[LAK on r2SCAN geometries] In-Ga-O in the amorphous phase (In:Ga at. ratio 3:1), In atom (bonded to 6 O; 2.77 Å from the defect) at interstitial H (charge -1; as a hydroxyl; nearest metals Ga at 2.3 Å, In at 2.6 Å, In at 2.8 Å, Ga at 3.0 Å and In at 3.3 Å) (remark: such values missed their lab check, which had only other elements; a learned potential made the glass; the structure isn't a minimum in HSE06; it may ionize in a larger cell; metals trap two of the electrons, and in HSE06 such forms are almost never as stable as charge +1; includes a lasting rearrangement of the glass): quadrupole coupling constant C_Q of ¹¹⁵In = -185 MHz
[HISS] oxygen vacancy (V_O) close to the interface of SnO(001) with amorphous Al2O3, 2.7 Å into the SnO from interface 1, total charge 0, reaction: the O vacancy + H2 → 2 H on its cations (remark: one path at one site in one model; not checked against measurements): E_IS relative to neutral site + H2(g) = 0.06 eV, apparent activation energy relative to the separated neutral site and gas-phase H2 = 1.20 eV, energy of the final state with respect to the neutral site plus free H2 = 0.25 eV